According to r²SCAN, Ba₃ScIn₄ (P4/mmm, tetragonal) has a reflectance (λ = 450 nm) of 48 %, a reflectance (λ = 550 nm) of 53 %, a reflectance (λ = 633 nm) of 59 % and a reflectance (λ = 650 nm) of 61 %.

According to r²SCAN, Ag₆Au (R3̄m, rhombohedral) has a reflectance (λ = 450 nm) of 78 %, a reflectance (λ = 550 nm) of 95 %, a reflectance (λ = 633 nm) of 96 % and a reflectance (λ = 650 nm) of 96 %.

At the r²SCAN level, Li₃In₂ (R3̄m, rhombohedral) shows a reflectance (λ = 450 nm) of 57 %, a reflectance (λ = 550 nm) of 53 %, a reflectance (λ = 633 nm) of 48 % and a reflectance (λ = 650 nm) of 48 %.

According to r²SCAN, PrAgAl₂ (R3̄m, rhombohedral) has a reflectance (λ = 450 nm) of 56 %, a reflectance (λ = 550 nm) of 55 %, a reflectance (λ = 633 nm) of 53 % and a reflectance (λ = 650 nm) of 53 %.

According to r²SCAN, In₃Ga₈Sn₃ (Immm, orthorhombic) has a reflectance (λ = 450 nm) of 83 %, a reflectance (λ = 550 nm) of 83 %, a reflectance (λ = 633 nm) of 83 % and a reflectance (λ = 650 nm) of 83 %.

According to r²SCAN, Sc2Pd2Sn (R-3m) has a reflectance (λ = 450 nm) of 48 %, a reflectance (λ = 550 nm) of 47 %, a reflectance (λ = 633 nm) of 54 % and a reflectance (λ = 650 nm) of 53 %.

According to r²SCAN, Pd5AgGa (P4/mmm) has a reflectance (λ = 450 nm) of 52 %, a reflectance (λ = 550 nm) of 57 %, a reflectance (λ = 633 nm) of 60 % and a reflectance (λ = 650 nm) of 61 %.

According to r²SCAN, Sc3Au4Sn4 (Immm) has a reflectance (λ = 450 nm) of 54 %, a reflectance (λ = 550 nm) of 56 %, a reflectance (λ = 633 nm) of 55 % and a reflectance (λ = 650 nm) of 55 %.